DFT results

r2SCAN predicts that monoclinic HfKRhS₃ in P2₁/m, monoclinic has a mean Bader basin volume V_Bader of K of 20.6 Å^3, a mean Bader basin volume V_Bader of Rh of 17.3 Å^3, a mean Bader basin volume V_Bader of Hf of 12.2 Å^3 and a mean Bader basin volume V_Bader of S of 27.5 Å^3.